DFT results

HSE06 on r2SCAN geometries gives an In atom (bonded to 5 O; to 6 O without the defect; 2.10 Å from the defect) at an O vacancy (charge 0; the missing O was bonded to 3 In; nearest metals In at 1.6 Å, In at 1.9 Å, In at 2.1 Å, In at 3.6 Å and In at 3.6 Å) in amorphous indium zinc oxide with an atomic In:Zn ratio of 5:1 (remark: such values missed their lab check, which had only other elements; a learned potential made the glass) a quadrupole coupling C_Q of ¹¹⁵In of -269 MHz. LAK on r2SCAN geometries predicts that an In atom (bonded to 6 O; 3.59 Å from the defect) at an O vacancy holding one H (charge +1; as H on metal; the missing O was bonded to 2 In and 1 Ga; nearest metals Ga at 1.8 Å, In at 2.1 Å, In at 2.6 Å, In at 3.2 Å and In at 3.7 Å) in a-In–Ga–Zn–O with cation ratio In:Ga:Zn = 3:1:1 (remark: such values missed their lab check, which had only other elements; a learned potential made the glass) has a quadrupole coupling C_Q of ¹¹⁵In of -78 MHz. LAK on r2SCAN geometries predicts that an In atom (bonded to 6 O; 3.91 Å from the defect) at two interstitial H from a split H2 (charge 0; as one H on metal and a hydroxyl; the metals nearest to either H are Zn at 1.8 Å, In at 2.0 Å, Zn at 2.5 Å, In at 2.6 Å and In at 2.6 Å) in amorphous indium zinc oxide with an atomic In:Zn ratio of 2:1 (remark: such values missed their lab check, which had only other elements; a learned potential made the glass) has a quadrupole coupling C_Q of ¹¹⁵In of 214 MHz. LAK on r2SCAN geometries predicts that an In atom (bonded to 7 O; to 6 O without the defect; 2.58 Å from the defect) at interstitial H (charge +1; as a hydroxyl; nearest metals Zn at 2.3 Å, Ga at 2.4 Å, In at 2.6 Å, Ga at 3.0 Å and In at 3.0 Å) in amorphous In-Ga-Zn oxide (In:Ga:Zn = 3:2:1) (remark: such values missed their lab check, which had only other elements; a learned potential made the glass; the sign means little, as η is near 1) has a quadrupole coupling C_Q of ¹¹⁵In of -69 MHz.